First-principles data

Hf2Re (I4/mmm), wavelength: 800, thickness: 10
functional: PBEsol, from the optical spectrum
ω_p,intra: 4.59 eV

rock-salt AgCl (Fm-3m)
functional: vdW-DF-cx
total magnetic moment per atom: 0.00 μB per atom